Simulation summary

| crystal | symmetry | system | method | remark | result |
|---|---|---|---|---|---|
| solution-phase equilibrium C4H13N3 + [Ni(H2O)6]²⁺ ⇌ [Ni(C4H13N3)(H2O)3]²⁺ + 3 H2O (solvent: water) | - | ligand, in any protonation state: diethylenetriamine | ωB97M-V/SMD//B3LYP-D4 with 12 explicit outer waters | this method missed its lab check; the method's mean absolute error on like measurements is 1.8 log units | log stability constant (log₁₀ K) at 25 °C 15.6; standard Gibbs free energy of reaction at 25 °C -88.9 kJ mol⁻¹ |
| gas-phase ligand exchange Ru(EtCp)(dmpd) + Al(CH3)3 → Ru(EtCp)(CH3) + Al(dmpd)(CH3)2 | - | dmpd: 2,4-dimethylpentadienyl | transition-state theory with Eckart tunneling on ωB97M-V//ωB97X-D3(BJ) | not checked against measurements; in ωB97M-V at 300 °C it's limited by the products' separation, so only an upper bound | log10 of the high-pressure-limit rate constant (cm³ molecule⁻¹ s⁻¹) at 100 °C -43.8; log10 of the high-pressure-limit rate constant (cm³ molecule⁻¹ s⁻¹) at 200 °C -36.0; log10 of the high-pressure-limit rate constant (cm³ molecule⁻¹ s⁻¹) at 300 °C -30.8; log10 of the high-pressure-limit rate constant (cm³ molecule⁻¹ s⁻¹) at 400 °C -27.2 |
| alpha-Al2O3 | R-3c | substitutional Na on the Al site (NaAl), in its lowest form at each charge | hybrid DFT (HSE06) | not checked against measurements | double acceptor level (-1/-2) above Ev 1.53 eV; pressure coefficient of the energy separation from the VBM up to the (-1/-2) level 3 meV/GPa; pressure coefficient of the (-1/-2) transition level relative to the conduction band, as depth below the CBM 48 meV/GPa |
| bare rutile SnO2(110) | - | reaction SiMe3(NMe2) → SiMe3* + NMe2* (dissociative adsorption), 1.29 nm² cell | r2SCAN+rVV10 | this method missed its lab check on barriers; a spin crossing wasn't calculated; charge probably enters the slab's conduction band, so it's sensitive to the k-mesh and method; sensitive to the slab's thickness; the path was followed in a higher electronic state | activation energy of the reverse reaction 1.75 eV |
| monoclinic HfO2 | P21/c | C on O's site next to F on O's site, charge 0, spin 1/2, on the O site with 4 Hf at a mean 2.20 Å and the O site with 3 Hf at a mean 2.08 Å, about C1 symmetry, nucleus: Hf with 6 O at 2.06 to 2.25 Å and 1 C at 2.24 Å, 2.24 Å from the atom with the most spin | r2SCAN on HSE06 geometries | this charge is never the stable one; the isotropic part lacks core polarization | A_iso(¹⁷⁷Hf) 54.3 MHz; ¹⁷⁷Hf dipolar HFC A_dip (A∥ = A_iso + 2A_dip) 7.18 MHz |
| gaseous ZrCl3(NC4H8) | - | name: trichloro(pyrrolidino)zirconium | ωB97X-D3(BJ) | - | Hirshfeld charge on Zr 0.63 e; minimum Hirshfeld charge on a single Cl atom -0.22 e; most positive stockholder (Hirshfeld) charge of any Cl atom -0.19 e; Hirshfeld charge on the pyrrolidino ligand -0.01 e |
| H-covered NiSi2(111) surface with Si termination (atomic H adlayer) | - | 1.15 nm² cell | RPBE//rev-vdW-DF2 | not checked against measurements | E_f per adsorbate at 0.9 nm⁻² (average, referenced to H2(g)) -0.22 eV; E_f per adsorbate at 2.6 nm⁻² (average, referenced to H2(g)) -0.20 eV; E_f per adsorbate at 5.2 nm⁻² (average, referenced to H2(g)) -0.18 eV; E_f per adsorbate at 7.8 nm⁻² (average, referenced to H2(g)) -0.17 eV; E_f per adsorbate at 10.4 nm⁻² (average, referenced to H2(g)) -0.08 eV; E_f per adsorbate at 13.0 nm⁻² (average, referenced to H2(g)) -0.01 eV |
| H2S adsorbed on Ge(110)-(1×1)-H with monolayer H termination of the top Ge atoms | - | coverage 0.74 per nm², intact | ωB97M-V//r2SCAN+rVV10 | not checked against measurements | adsorption energy E_ads (negative = exothermic) -0.17 eV |
| *CH3CH2C(O)CHCCHC → *CH3CH2C(O)CHCCC + *H over Ir(211) | - | - | r2SCAN+rVV10//rev-vdW-DF2 | the same calculation in rev-vdW-DF2 missed its lab check | activation barrier relative to the adsorbed reactant 1.11 eV |
| CH3CCH_ads → CH3CC_ads + H_ads on silicon-terminated CoSi2(111) | - | - | harmonic transition-state theory on optB88-vdW//rev-vdW-DF2 | the same calculation in rev-vdW-DF2 missed its lab check on barriers; a much lower path may exist | log10(k1/s⁻¹), forward step, T = 200 °C -3.5; log10(k1/s⁻¹), forward step, T = 300 °C -0.5; log10(k1/s⁻¹), forward step, T = 400 °C 1.6; log10 kb (s⁻¹ per site, unit coverages) at 300 °C 5.3; log10 of the reaction probability per incident gas molecule at 300 °C 0.0 |
| bare β-Si3N4(10-10) | - | recoil ejection of N from the surface, kick along the outward normal to the N atom, which has 2 N-Si bonds to the surface and is outermost, 1.32 nm² cell at 0 K | r2SCAN+rVV10 on r2SCAN geometries | not checked against measurements | vertical dissociation energy for removing a neutral nitrogen atom at fixed geometry 8.01 eV |
| an O vacancy near the interface of SiO2 on Si(110) | - | 2.6 Å into the amorphous SiO2 from interface 2, at a site bonded to 2 Si, Fermi level at the VBM of Si, against O2 molecules | hybrid DFT (HSE06) | one site in one model; not checked against measurements | formation energy (q = 0) 5.03 eV |
| methylated a-SiO2 representing SiOCH, with surface densities of 2.8 nm⁻² for Si-CH3 and 1.4 nm⁻² for OH | - | Co(CO)3(NO) adsorbed, 1.45 nm² cell | r2SCAN+rVV10 | one patch of a glass that a learned potential made; the slab may have a lower form | dipole moment change per cell upon adsorption (positive end outward = positive) -0.05 e Å; zero-point energy (ZPE) contribution to the adsorption energy 0.02 eV; harmonic adsorption entropy at 250 °C and 1 bar -170 J/(mol K) |
| *SiH2OH → *SiHOH + *H over Mo(321) | - | - | optB88-vdW//rev-vdW-DF2 | not checked against measurements | ΔE of reaction with adsorbates at infinite separation -0.40 eV |
| amorphous InGaZnO4 of low density (4.75 g/cm³) | - | O atom (bonded to 2 Ga and 1 Zn; 2.92 Å from the defect) at an O vacancy holding one H (charge +1; as H on metal; the missing O was bonded to 2 In and 1 Ga; nearest metals Ga at 1.8 Å, In at 2.3 Å, In at 2.4 Å, Ga at 3.3 Å and Zn at 3.4 Å) | LAK on r2SCAN geometries | such values missed their lab check; a learned potential made the glass | C_Q(¹⁷O) 5.23 MHz |
| O interstitial in amorphous Ga2O3 | - | at a site where it rests at charge 0 as a peroxide ion, with O bonded to Ga at 1.95 Å, Ga at 1.97 Å, and O bonded to Ga at 1.91 Å, Ga at 2.03 Å | HSE06 (relaxed in HSE06) | a learned potential made the glass; not checked against measurements, and a related check on crystals missed; one site in one model | acceptor level (0/-1) below Ec 1.35 eV; double acceptor level (-1/-2) below Ec 1.89 eV; transition level (0/-2) above Ev 1.99 eV; acceptor level (0/-1) above Ev 2.26 eV; double acceptor level (-1/-2) above Ev 1.73 eV |
| a-In-Zn-O (cation ratio In:Zn = 2:1) | - | Zn atom (bonded to 5 O at 1.96 to 2.35 Å), defect-free, quenched sample 2 | HSE06 on r2SCAN geometries | such values missed their lab check; a learned potential made the glass | nuclear quadrupole coupling constant C_Q of ⁶⁷Zn 12.0 MHz |
| gas-phase reaction Cu(acac)(SMe2) → Cu(acac) + Me2S | - | acac: acetylacetonato | ωB97M(2)//PBE0-D3(BJ) | this method missed its lab check | bond dissociation energy at 298 K (as an enthalpy) 137.3 kJ mol⁻¹ |
| gas-phase dissociation HfBr(NMe2)2⁺ → HfBr(NMe2)⁺ + NMe2 | - | - | ωB97M-V//ωB97X-D3(BJ) | not checked against measurements | D(0 K) 4.49 eV |
| vacuum-separated ZrO2 (-101) slab containing 3 cation layers and constructed from the monoclinic structure (space group P21/c) | - | bare | r2SCAN+rVV10 | not checked against measurements; the film left that phase as it relaxed, and what it became depends on the search | effective co-ordination number of cation layer 1, counting inwards from each face and averaging the two 5.1; effective co-ordination number of cation layer 2, counting inwards from each face and averaging the two 6.7 |
| gaseous AuBr2 | - | name: gold dibromide | ωB97X-D3(BJ) | - | centre-to-ligand Au–Br distance 2.325 Å; bromine–gold–bromine angle 180 deg |
| bare (0001) face of ruthenium | - | RuO4 adsorbed on a full inhibitor layer of 1,3-dimethylimidazol-2-ylidene (bound by IMe → C5H7N2* + ½ H2; 3.8 per nm²), less one molecule per cell,, 1.57 nm² cell, gas at 10 Pa | transition-state theory on rev-vdW-DF2//r2SCAN+rVV10 | not checked against measurements; with estimated vibrations | log10 of the fractional coverage of physisorbed or chemisorbed intact molecules in equilibrium with the gas at 250 °C, not counting reactions 0.0 |
| bare (110) face of tungsten | - | reaction RuO4 → RuO3* + O*, 1.13 nm² cell, gas at 10 Pa | transition-state theory on r2SCAN+rVV10 | this method missed its lab check on sticking probabilities; a higher saddle may lie on the way; a lower, reacted state exists; an upper limit; no saddle was found | log10 of the reactive sticking coefficient at 250 °C 0.0 |
| gaseous V(SH)3 | - | name: tris(sulfanyl)vanadium | ωB97X-D3(BJ) | - | centre-to-ligand V–S distance 2.237 Å; smallest angle subtended at vanadium by two bonded sulfur atoms 115 deg; θ_max(S–V–S) 120 deg |
| reaction Co(tmeda)Cl2* + SiCl3* → Co(tmeda)Cl* + SiCl4* on Co/Si-terminated CoSi(100) | - | tmeda: tetramethylethylenediamine | rev-vdW-DF2 | the saddle has no imaginary mode on a rigid slab; the barrier may be far too high, as the path may not begin at the reactant's lowest pose | cobalt-chlorine distance in the activated complex (bond being broken) 3.19 Å; dTS(Cl-Si), forming bond 2.70 Å; net Bader charge of the adsorbate at the transition state -0.59 e; zero-point vibrational energy correction to the forward reaction barrier -0.06 eV |
| diamond cubic Si | - | Nb at a substitutional site (NbSi), charge -1, spin 1, about Td symmetry, nucleus: Si with 3 Si at 2.34 Å and 1 Nb at 2.50 Å, 2.5 Å from the atom with the most spin, mean of 4 alike | r2SCAN on HSE06 geometries | - | net spin within the atom's Voronoi cell 0.047 electrons |
| orthorhombic HfZrO4 | Cmmm | Zn in an interstitial position (Zn_i) | hybrid DFT (HSE06) | a lower state may be missing; a less sure level; a charge may not be stable; this method missed its lab check on levels | full width at half maximum of the emission band at 300 K for hole capture at charge +1 0.67 eV |
| TiN | Fm-3m | W on Ti's site at the coherent twin boundary through the cations on (111) | RPBE on r2SCAN geometries | not checked against measurements; the reference site may not be converged | E_seg at the site nearest the fault plane, negative for binding -0.636 eV |
| the gas-phase dissociation CHClI⁻ → CHI⁻ + Cl | - | - | ωB97M-V//ωB97X-D3(BJ) | not checked against measurements | D(0 K) 3.70 eV |
| ligand-exchange equilibrium [TaO(OH)3(H2O)2] + H4SiO4 ⇌ [Ta(H3SiO4)(OH)4(H2O)] + H2O in water | - | ligand, in any protonation state: silicate | ωB97M-V/SMD//B3LYP-D4 with 12 explicit outer waters | not checked against measurements, and ωB97M-V/SMD's mean absolute error on binding constants is 1.8 log units | log K value for the reaction at 25 °C 4.1; standard Gibbs free energy of reaction at 25 °C -23.1 kJ mol⁻¹ |
| perovskite SrZrO3 with 6 Ca for Sr in 8 formula units | - | one quasi-random cell, stress-free, space group P21/m, pseudocubic axes a ≤ b ≤ c | PBEsol on r2SCAN+rVV10 geometries | not checked against measurements | mean Born effective charge Z*aa of Zr 5.80 e; average Zr Born charge Z* parallel to b 5.82 e; mean Zr Born charge Z* parallel to the c axis 5.90 e; mean Born effective charge Z*aa of O -2.72 e; average O Born charge Z* parallel to b -2.76 e; mean O Born charge Z* parallel to the c axis -2.79 e |
| clean NiAl(110) | - | F atom (bonded to 2 Al of the surface; one of 2 alike) of reacted NF3 (split into N (on Al and Ni) and 3 × F (on Al)), coverage 1.08 per nm² | r2SCAN ΔSCF on r2SCAN+rVV10 geometries | not checked against measurements; other products may be lower | F 1s core-electron binding energy shift (ΔCEBE) relative to F bound to N in an isolated NF3 molecule once the adsorbate-free substrate's work function is added -4.86 eV; initial-state contribution to the F 1s core-level shift relative to F bonded to N in gas-phase NF3, with the work function of the adsorbate-free surface added -1.72 eV; final-state effect on the F 1s core-electron binding energy shift from F bonded to N in gaseous NF3, with energy scales aligned by adding the adsorbate-free surface's work function -3.14 eV |